Q: What does r2SCAN give for cleavage through a sheet of Be on Ir sites in the (111) plane of Ir (#225) (3.91 Be atoms/nm² (1 per 4 primitive surface cells), charge-neutral supercell, cleaved between atomic layers 2.22 Å apart) (remark: this method missed its lab check)?
A: The segregation energy per Be atom from the bulk to the relaxed fracture surface (negative for an embrittler) is 0.19 eV and the relative change in relaxed work of separation with respect to the pure crystal is 2.3 %.